First-principles data

Task: estimate the transition-state theory on ωB97M-V//r2SCAN+rVV10 result for the reaction O-H* + HfCp(NMe2)3 → O-Hf(C5H5)(NMe2)2* + HNMe2 (HfCp(NMe2)3 = (cyclopentadienyl)tris(dimethylamido)hafnium) at a full inhibitor layer of 1-hexyne (bound by BuCCH + OH* → C6H9* + H2O; 5.0 per nm²), less one molecule per cell, on amorphous HfO2 surface bearing 6.7 OH groups per nm² (at a gas pressure of 10 Pa, in a 1.19 nm² simulation cell) (remark: not checked against measurements; from a constrained structure, not a true saddle; one patch of a glass that a learned potential made; with estimated vibrations).
Answer: Arrhenius activation energy of the reaction from the adsorbed state (250 °C) 3.23 eV, log10 of the rate constant of the reaction from the adsorbed state in s⁻¹ (250 °C) -23.0 and log10 of the reaction probability per collision (250 °C) -33.0